Calculated properties

Task: estimate the B3PW91 result for ordered Cd0.5Hg0.5Se (space group R3m, no. 160).
Answer: calculated minimum direct energy gap 0.715 eV

Q: What does r2SCAN+rVV10 give for BiAs2ScSe2Te4 (space group Pm, no. 6)?
A: The cell volume per atom is 28.9 Å³ per atom.